tetragonal VLaLiO<sub>4</sub> in No. 129, (100) face, film thickness 5.7 Å by r²SCAN (remark: doubtful) -> work function 3.02 eV
vacancy-ordered double perovskite Rb2WCl6 in Fm-3m, (111) surface, 5.7 Å film by r2SCAN+rVV10 -> work function 4.05 eV
hexagonal W<sub>2</sub>TiCN<sub>2</sub> in No. 187, (11-20) face, film thickness 8.6 Å by GGA-PBEsol -> work function 4.47 eV
tetragonal MnFe in No. 123, (101) face, film thickness 15.8 Å by GGA-PBEsol (remark: doubtful) -> work function 5.18 eV
TaSnS4 in P2/m, sheet, 2 layers by rev-vdW-DF2 -> work function 6.03 eV
K2RhF6, (10-10) film, about 10 Å thick, with Na for the outermost K by AM05 -> work function 5.96 eV
aluminum arsenide (AlAs), thin film exposing the (001) face, thickness ≈ 8 Å by GGA-PBEsol -> work function 4.84 eV
hexagonal Na<sub>6</sub>SiTe in No. 187, (11-20) face, film thickness 5.3 Å by GGA-PBE (remark: doubtful) -> work function 2.33 eV